Calculated properties

zinc blende BN, point defect $\mathrm{Ni_{B}}$, charge +1, spin 1, about Cs symmetry, nucleus: Ni with 4 N at 1.77 Å, part of the defect and with the most spin by DD-PBE0 on HSE06 geometries (remark: not checked against measurements) => quadrupole coupling eQVzz/h of ⁶¹Ni 51.6 MHz
alpha-Al2O3 (R-3c), interstitial Ni, charge +3, spin 1/2, about Ci symmetry, nucleus: Ni with 6 O at 1.85 to 1.98 Å and 2 Al at 2.27 to 2.28 Å, part of the defect and with the most spin by DFT-HSE06 (remark: not checked against measurements) => quadrupole coupling eQVzz/h of ⁶¹Ni -48.9 MHz, field-gradient asymmetry η 0.05
zinc-blende SiGe (F-43m), Ni on Si's site, an ordered alloy, charge -1, spin 1/2, about Cs symmetry, nucleus: Ni with 4 Ge at 2.29 to 2.35 Å, part of the defect and with the most spin by r2SCAN on HSE06 geometries (remark: not checked against measurements; not the lowest state that a search found; not HSE06's ground state) => quadrupole coupling eQVzz/h of ⁶¹Ni -33.8 MHz